Calculated properties

r2SCAN+rVV10 run on a-HfO₂ at a surface coverage of 6.7 OH/nm², reaction O-Zr(C5H5)(NMe2)2* + H2O → O-Zr(C5H5)(NMe2)(OH)* + HNMe2 (co-reactant's ligand exchange; following O-H* + ZrCp(NMe2)3 → O-Zr(C5H5)(NMe2)2* + HNMe2; the grafted Zr is bonded to one O and one OH of the surface), 1.19 nm² cell (remark: one patch of a glass that a learned potential made) finished: change in outward dipole moment per cell from the pre-reaction to the post-reaction surface (any gaseous product removed) = 0.04 e Å
r2SCAN+rVV10 run on a single W adatom on Mo(110) with Ru in a quarter of its top layer (remark: the added element's arrangement is assumed) finished: nearest-neighbour distance to Ru at the preferred adsorption site = 2.35 Å, Δz from the clean surface's topmost atom, at the most stable binding site = 1.56 Å, Bader charge at the most stable site = -0.02 e, magnitude of the Hirshfeld atomic spin population N↑ − N↓ of the adatom at the minimum-energy site = 0.00 μB